ωB97M-V//ωB97X-D3(BJ) predicts that the reaction of Si(OCH3)(OH)3 with H2O to form Si(OH)4 and CH3OH in the gas phase has an enthalpy of reaction at 298 K of 3.2 kJ mol⁻¹, a Gibbs free energy change for the reaction at 100 °C and 1 bar of 2.3 kJ mol⁻¹, a Gibbs free energy change for the reaction at 200 °C and 1 bar of 1.5 kJ mol⁻¹, a Gibbs free energy change for the reaction at 300 °C and 1 bar of 0.7 kJ mol⁻¹ and a Gibbs free energy change for the reaction at 400 °C and 1 bar of -0.2 kJ mol⁻¹.

CCSD(T)//ωB97X-D3(BJ) gives the homogeneous gas reaction in which RuCl2(CO)3 and Zn(C2H5)2 swap ligands to yield Ru(C2H5)Cl(CO)3 and Zn(C2H5)Cl (remark: not checked against measurements) an enthalpy of reaction at 298 K of -123.4 kJ mol⁻¹.

r2SCAN-D4//ωB97X-D3(BJ) gives the gas-phase ligand exchange Ru(CH3)Cp(CO)2 + AlCl3 → RuCpCl(CO)2 + Al(CH3)Cl2 (remark: not checked against measurements) an enthalpy of reaction at 298 K of 47.0 kJ mol⁻¹.

PBE0-D3(BJ)//ωB97X-D3(BJ) predicts that the gas-phase oxidative addition Ru(tmm)(CO)2 + SiH4 → RuH(SiH3)(tmm)(CO)2 (tmm: trimethylenemethane) (remark: the same calculation in ωB97M-V missed its lab check on transition metals' reaction enthalpies; a species has a lower, rearranged form; the bond is only partly broken in the product) has an enthalpy of reaction at 298 K of -116.2 kJ mol⁻¹.

ωB97M-V//ωB97X-D3(BJ) predicts that the gas-phase silylation MoHCp(CO)3 + SiH4 → MoH(SiH3)(CO)3 + CpH (remark: not checked against measurements; a species has a lower, rearranged form; an atom bridges the metal and another atom in the product) has an enthalpy of reaction at 298 K of 251.8 kJ mol⁻¹, a Gibbs free energy change for the reaction at 100 °C and 1 bar of 235.5 kJ mol⁻¹, a Gibbs free energy change for the reaction at 200 °C and 1 bar of 231.0 kJ mol⁻¹, a Gibbs free energy change for the reaction at 300 °C and 1 bar of 226.5 kJ mol⁻¹ and a Gibbs free energy change for the reaction at 400 °C and 1 bar of 222.0 kJ mol⁻¹.

r2SCAN-D4//ωB97X-D3(BJ) predicts that the gas-phase reaction MoO2Cl2 + CH3C(O)OH → MoO2(CH3C(O)O)Cl + HCl (remark: the same calculation in ωB97M-V missed its lab check on transition metals' reaction enthalpies) has an enthalpy of reaction at 298 K of 6.7 kJ mol⁻¹.

PBE0-D3(BJ)//ωB97X-D3(BJ) predicts that the gas-phase abstraction MoH2(EtCp)2 + H → MoH2(cyclo[C(CHCH3)CHCHCHCH])(EtCp) + H2 (remark: the same calculation in ωB97M-V missed its lab check on transition metals' reaction enthalpies) has an enthalpy of reaction at 298 K of -59.4 kJ mol⁻¹.

optB88-vdW//PBE0-D3(BJ) gives the gas-phase reaction cyclo[CH2CH2CHCHCHCHCHCH] → cyclo[CCHCH2CHCHCHCHCH] + H2 (remark: not checked against measurements; a species has a lower, rearranged form) a reaction enthalpy at 298 K of 92.4 kJ mol⁻¹.

r2SCAN-D4//ωB97X-D3(BJ) gives the reaction of ScHBr2 with H2 to form ScH2Br and HBr in the gas phase (remark: the same calculation in ωB97M-V missed its lab check on transition metals' reaction enthalpies) an enthalpy of reaction at 298 K of 227.4 kJ mol⁻¹.

ωB97M-V//ωB97X-D3(BJ) gives the gas-phase oxidative addition Ru(CH3)Cp(CO) + CH3OH → RuH(CH3O)(CH3)Cp(CO) (remark: this method missed its lab check on transition metals' reaction enthalpies; the path may end in a higher isomer of the product) an enthalpy of reaction at 298 K of 6.2 kJ mol⁻¹, a Gibbs free energy change for the reaction at 100 °C and 1 bar of 73.8 kJ mol⁻¹, a Gibbs free energy change for the reaction at 200 °C and 1 bar of 92.1 kJ mol⁻¹, a Gibbs free energy change for the reaction at 300 °C and 1 bar of 110.2 kJ mol⁻¹ and a Gibbs free energy change for the reaction at 400 °C and 1 bar of 128.2 kJ mol⁻¹.